With PET-OMat-S (machine-learned potential), we obtain for MnFeCoSi in F-43m an energy of mixing from Mn2CoSi and Fe2CoSi in the F-43m structure of -16.93 meV/atom.